Computed values

rev-vdW-DF2 predicts that the band of the rock of CH3 bonded to N (the highest in wavenumber of 3 such; 3 modes per cell) at the reacting site after the step O-SiMe3* + Sn(NMe2)4 → O-Sn(NMe2)3* + SiMe3(NMe2) (earlier: SiMe3(NMe2) binds at O-H and loses NMe2 as HNMe2) on Q³ α-cristobalite SiO2(101) surface (4.9 SiOH nm⁻²) (1.6 nm² surface cell) (remark: not checked against measurements; the product may have lower forms) has an infrared intensity I⊥ (per cell, field perpendicular to the surface plane) of 4.9 km/mol.
optB88-vdW//rev-vdW-DF2 predicts that the reaction Si2H6* → SiH3SiH2* + H* on Si-terminated MnP-type RhSi(011) (axes b < a < c) precovered with 4.4 CH2CHCH2 per nm² (1.58 nm² cell) (remark: the same calculation in rev-vdW-DF2 missed its lab check on clean surfaces' barriers; the barrier may be too high, as the path starts above the reactants' lowest state; the layer rearranges into a higher form than its reference, and a lower one may exist; the saddle is mainly another motion than the bond's breaking) has a transition-state level on the energy profile, with the gas-phase reactant as zero of 0.62 eV.
optB88-vdW//rev-vdW-DF2 predicts that CHOH adsorbed on F-precovered Rh(111) with 9.9 F atoms per nm² (supercell area of 1.01 nm²) (remark: the same calculation in rev-vdW-DF2 missed its lab check on clean surfaces) has a formation energy relative to CH4(g), H2O(g) and H2(g) of 0.63 eV and a change in adsorbate binding energy from the clean surface (positive = weakened, negative = strengthened) of -0.58 eV.
LAK with a full core hole on r²SCAN geometries gives an O atom (of a hydroxyl; neighbours Ga at 1.92 Å (which has 4 O), Ga at 1.94 Å (5 O); H at 0.990 Å; 0.99 Å from the defect) at interstitial H (charge +1; as a hydroxyl; nearest metals Ga at 2.4 Å, Ga at 2.4 Å, Ga at 2.6 Å, Ga at 2.9 Å and Ga at 2.9 Å) in amorphous Ga-Zn mixed oxide with a molar Ga-to-Zn ratio of 2:1 (1 eV broadening, energies calibrated against the measured ZnO peak) (remark: such values missed their lab check; a learned potential made the glass; includes a lasting rearrangement of the glass) an O K-edge absorption onset at a cross section of 0.25 Mb of 534.30 eV, an E_centroid (O K-edge XAS, 528–548 eV) of 539.62 eV and an energy of the sole O K-edge XANES peak of 538.9 eV.
RPBE ΔSCF on r²SCAN+rVV10 geometries gives an O atom (bonded to C, and to Ta of the surface; one of 2 alike) of intact adsorbed CO2 on distorted, bare (100) slab of cubic TaN (adsorbate coverage of 0.65 per nm²) (remark: its lab check passed, but had no case like this; the thin slab distorts; the surface is metastable, as it has a lower form; the slab is probably too thin, so it may be 0.4 eV off; a bond of the surface opens) an O 1s core-level binding energy (CLBE, Fermi-level reference, aligned to one measured peak) of 531.13 eV.
r²SCAN+rVV10//rev-vdW-DF2 predicts that the reaction Ni(CH2CHCH2)2* → Ni(CH2CHCH2)(CH2CHCH)* + H* on Ni/Si-terminated NiSi(111) precovered with 5.2 CH3 per nm² (1.16 nm² cell) (remark: the same calculation in rev-vdW-DF2 missed its lab check on clean surfaces' barriers; the surface itself rearranges; the layer rearranges into a higher form than its reference, and a lower one may exist; it binds differently on the clean surface) has a TS energy shift, covered minus clean surface, gas-referenced of 3.05 eV.
transition-state theory on r²SCAN+rVV10 predicts that the reaction Si-O + H2 → Si-H + H-O of one molecule with one Si-O bond in Al2SiO5 in non-crystalline form (attack on the Si of one SiO4 unit, at a 1.61 Å bond selected for a low-lying product, leaving O shared by 1 Si and 1 Al at an angle of 113°) (remark: not checked against measurements; a learned potential made the glass; other bonds change too; the search is unsure in glasses with a metal; the highest of 2 saddles; no tunnelling or back reaction) has a log10 of the rate constant in s⁻¹ from the pre-reaction complex at 400 °C of -1.6, a log10 of the reaction rate per bond in s⁻¹ at 400 °C, in equilibrium with the gas at 1 bar of -6.0, a log10 of the rate constant in s⁻¹ from the pre-reaction complex at 900 °C of 4.0 and a log10 of the reaction rate per bond in s⁻¹ at 900 °C, in equilibrium with the gas at 1 bar of -0.6.
r2SCAN meta-GGA predicts that charge-compensated Gd/Si co-doped polar orthorhombic Hf0.5Zr0.5O2 (Pca2_1) with Gd on 12.5% and Si on 6.25% of cation sites and vacancies on 3.12% of O sites (no applied stress, random alloy modelled by one Hf13Zr13Gd4Si2O62 SQS, single-domain, axis convention: 1 the longest axis, 3 parallel to P on the fluorite-referenced branch) (remark: not checked against measurements; a more distorted form of the stress-free polar phase is lower) has a piezoelectric strain coefficient d33 of -2.8 pm/V, a piezoelectric strain coefficient d31 of -5.2 pm/V, a piezoelectric strain coefficient d32 of -1.2 pm/V, a piezoelectric strain coefficient d15 of -0.9 pm/V, a piezoelectric strain coefficient d24 of 7.9 pm/V and an effective d33,f of a film clamped by its substrate, along c of -4.49 pm/V.